Simulation summary

## CaMg15Sn16O48 in R3, rhombohedral
r²SCANh results
formation enthalpy: -2.31 eV per atom

## GeSiS4 in P21/c, monoclinic
r²SCAN+rVV10 results
formation enthalpy: -0.57 eV per atom

## As2Te2Se in C2/m, monoclinic
r²SCAN+D4 results
formation enthalpy: -0.05 eV per atom

## Mg36TcIr17 in P4/mmm
GGA-PBEsol results
formation enthalpy: -0.22 eV per atom

## Ag2ZnSnS4 in I-42m
r²SCAN results
formation enthalpy: -0.48 eV per atom

## La3Al5O12 in Ia-3d, cubic
r²SCAN results
formation enthalpy: -3.47 eV per atom

## RaSi4O9 in P321, trigonal
r²SCAN results
formation enthalpy: -3.06 eV per atom

## BaBiS2F in P4/nmm, tetragonal
HSE06+D3 results
formation enthalpy: -1.95 eV per atom

## Pb3(PO4)2 in C2/c, monoclinic
HSE results
formation enthalpy: -1.93 eV per atom
expt.: formation enthalpy = -2.069 eV/atom (single crystal, 298 K)

## AgPb11Sn4Te16 in I4/mmm, tetragonal
GGA-PBEsol results
formation enthalpy: -0.30 eV per atom

## AgHg2AlSe4 in I-4
r²SCAN+rVV10 results
formation enthalpy: -0.46 eV per atom

## MnIrSi in Pnma
r²SCAN results
formation enthalpy: -0.71 eV per atom

## PtCrSbO6 in P42nm, tetragonal
HSE results
formation enthalpy: -1.39 eV per atom

## BiCuPtS2 in Cmc21, orthorhombic
r²SCAN results
formation enthalpy: -0.34 eV per atom

## UCuSb2 in P21/m, monoclinic
r²SCAN results
formation enthalpy: -0.46 eV per atom

## Th(SeO3)(SeO4) in P21/c, monoclinic
r²SCAN results
formation enthalpy: -1.81 eV per atom